Calculated properties

PBE0-D3(BJ) predicts that the gas-phase reaction SnH3Et → SnH4 + C2H4 has a magnitude of the imaginary vibrational frequency at the first-order saddle point of 1102 cm⁻¹, an internuclear distance of the partially broken C-H bond in the activated complex of 1.762 Å, an internuclear distance of the partially broken Sn-C bond in the activated complex of 2.471 Å and an interatomic distance between tin and hydrogen in the transition state, for the bond that forms of 1.925 Å.
PBE0-D3(BJ) gives the gas-phase reaction Al(dmap)Cl2 → AlHCl2 + CH3N(CH3)CH2C(CH3)O (dmap: 1-dimethylamino-2-propoxide) a ν‡ (magnitude of the imaginary frequency) of 437 cm⁻¹, a carbon-hydrogen distance in the activated complex (bond being broken) of 1.964 Å, an aluminum-oxygen distance in the activated complex (bond being broken) of 1.923 Å and an Al-H separation at the saddle point for the nascent bond of 1.664 Å.
PBE0-D3(BJ) predicts that the gas-phase reaction SiH3Br → SiHBr + H2 has a ν‡ (magnitude of the imaginary frequency) of 1209 cm⁻¹, a shortest Si-H distance in the transition state (breaking bond) of 1.513 Å, a longest Si-H distance in the transition state (breaking bond) of 1.653 Å and a forming H–H bond length in the transition state of 1.212 Å.
PBE0-D3(BJ) predicts that the gas-phase reaction SeH(NiPr2) → SeH(NHiPr) + propene has a magnitude of the imaginary vibrational frequency at the first-order saddle point of 1144 cm⁻¹, an internuclear distance of the partially broken C-H bond in the activated complex of 1.675 Å, an internuclear distance of the partially broken N-C bond in the activated complex of 1.583 Å and an interatomic distance between nitrogen and hydrogen in the transition state, for the bond that forms of 1.148 Å.